Simulation summary

Within GGA-PBEsol, ordered Ba0.5Sr0.5TiO3 in #38 (external pressure of 6 GPa) is found to have an electron effective mass of 0.54 m_e.
Within GGA-PBE, ordered PbTi0.5Hf0.5O3 in #25 (-3% equibiaxial strain in (001), other strain components zero) (remark: doubtful) is found to have an electron effective mass of 0.95 m_e.
B2NP in #8 (+1.5% equibiaxial strain in (001), other strain components zero) was studied in GGA-PBEsol, where its electron effective mass equals 0.46 m_e.
Al2InSc3N6 in #8 (+1.5% equibiaxial strain in (001), other strain components zero) was studied in GGA-PBE, where its electron effective mass equals 0.50 m_e.
Within DFT-LDA, SnCdSeTe in Pmn21 (remark: doubtful: the gap is so narrow that the bands may be inverted) is found to have an electron effective mass of 0.21 m_e.
Cs4PtNiH4 in P4/mmm was studied in GGA-PBE, where its electron effective mass equals 0.43 m_e.
Pb2BiNbO6 in Pmm2 (at 6 GPa) was studied in rev-vdW-DF2, where its electron effective mass equals 0.46 m_e.
hexagonal Ge2Sb2Te5 in P-3m1 (+2% uniaxial strain along [11-20]) was studied in optB88-vdW, where its electron effective mass equals 0.12 m_e.
Within r²SCAN, Al6PAs5 in #6 (-4.5% equibiaxial strain in (001), other strain components zero) is found to have an electron effective mass of 0.29 m_e.
ordered HfSi0.5Ge0.5O4 in #82 was studied in GGA-PBEsol, where its electron effective mass equals 1.22 m_e.
3R-MoTe2 was studied in rev-vdW-DF2, where its electron effective mass equals 0.54 m_e.
Within GGA-PBE, MgCdZnO3 in P3m1 (-1.5% uniaxial strain along [1-100]) is found to have an electron effective mass of 0.19 m_e.